Simulation summary

PBE+D3(BJ) gives neutral lithium at an interstitial site in 2H-GaS (32-atom supercell, Ga-rich conditions) an E_form of -0.46 eV.

r²SCAN+rVV10 predicts that neutral fluorine at an interstitial site in β-MnO2 (24-atom supercell, Mn-rich conditions) (remark: doubtful: it includes the strain energy of another functional's geometry) has an E_form of 3.44 eV.

optB88-vdW gives a neutral selenium vacancy defect (next to 1 Hf and 2 Ti) in monoclinic hafnium titanium selenide (Hf2TiSe6) (C2/m) (pure-element reservoirs, 27-atom supercell) (remark: doubtful: it includes the strain energy of another functional's geometry) an E_form of 2.53 eV.

DFT-LDA gives a neutral arsenic vacancy defect in CuAu-ordered GaP0.5As0.5 (pure-element reservoirs, 32-atom supercell) (remark: doubtful: it includes the strain energy of another functional's geometry) an E_form of 3.44 eV.

GGA-PBEsol predicts that a neutral titanium antisite on the lead site in orthorhombic ordered PbZr0.5Ti0.5O3 (Pmm2) (pure-element reservoirs, 30-atom supercell) has an E_form of -1.21 eV.

SevenNet-l3i5+D3(BJ) (machine-learned potential) gives a neutral N vacancy (site 2 of 8) in SiGe5N8 (Pm) (28-atom cell, from the pure elements) an E_form of 1.91 eV.

RPBE predicts that a neutral Cu interstitial in Ge2Si3 (P-1) (30-atom cell, Ge-rich) (remark: doubtful: it includes the strain energy of another functional's geometry) has an E_form of 1.83 eV.

r²SCAN+D3(BJ) predicts that a neutral molybdenum vacancy defect (site 1 of 2) in orthorhombic niobium tungsten molybdenum sulfide (NbWMo2S8) (Pmm2) (pure-element reservoirs, 24-atom supercell) has an E_form of 6.93 eV.

AM05 gives a neutral O interstitial in RhO2 (P42/mnm) (24-atom cell, O-rich) (remark: doubtful: it includes the strain energy of another functional's geometry) an E_form of 3.07 eV.

PBE+D3(BJ) predicts that a neutral copper vacancy defect in cuprite Cu2O (24-atom supercell, O-rich conditions) (remark: doubtful: it includes the strain energy of another functional's geometry) has an E_form of -0.29 eV.

GGA-PBE gives a neutral oxygen vacancy defect in trigonal LiNiOS (P3m1) (pure-element reservoirs, 36-atom supercell) (remark: doubtful: it includes the strain energy of another functional's geometry) an E_form of 2.00 eV.

GGA-PBEsol predicts that a neutral vanadium vacancy defect in C15 ZrV2 (24-atom supercell, V-rich conditions) has an E_form of 2.08 eV.